Computed values

formula  space group  method  mean atomic volume [Å³/atom]
trigonal ZnCo5  P-3m1  r2SCAN  11.3